Calculated properties

When an atomically thin sheet of ordered W₀.₅Mo₀.₅Se₂ (Pmma, no. 51) (1 layer) is calculated with HSE06@PBE, the ionization potential is 5.32 eV. When the (001) surface of Ti2GeSi3 (P2/c) (8.6 Å film) is calculated with SevenNet-l3i5 (machine-learned potential), the surface energy γ is 1.56 J/m2. We ran PW91 on the (001) surface of tetragonal BaO2 (I4/mmm) (10.4 Å film) and found that its electron affinity (EA) is 1.66 eV. We ran PBEsol on Co₄HfSi₄Zr(010) surface (C2/m, no. 12) (7.4 Å film) and found that its electronic DOS in a window of about ±0.2 eV centered on the Fermi energy is 1.022 states/eV per atom.